Calculated properties

## (100)-oriented ScInN2 surface (C2/m), 6.9 Å film
PBEsol results
avg. NN distance rNN: 2.219 Å
vertical distance between the film's topmost and bottommost nuclei: 4.592 Å
minimum distance between any two atoms: 2.121 Å

## BaCuP (P63/mmc)
PET-OMat-S (machine-learned potential) results
mean atomic volume: 23.7 Å³ per atom

## Zr2WMoS8 (P3m1), point defect Va_S^{0} (site 6 of 8), 36-atom cell, from the pure elements
RPBE results
remark: doubtful: it includes the strain energy of another functional's geometry
defect formation enthalpy ΔHf: 1.74 eV

## CdSnS2 (R3m), ultrathin sheet, 1 layer
PET-OMat-S+D3(BJ) (machine-learned potential) results
ΔHf: -0.32 eV per atom